DFT results

formula, symmetry, theory, remark, mixing enthalpy with respect to P3m1 K₃Na₃Bi₂ and P3m1 K₃Na₃Sb₂ [meV atom⁻¹]
K3Na3BiSb, Cm, WC, doubtful: it includes the strain energy of another functional's geometry, 0.763
K6Na6Bi3Sb, Cm, WC, doubtful: it includes the strain energy of another functional's geometry, 1.354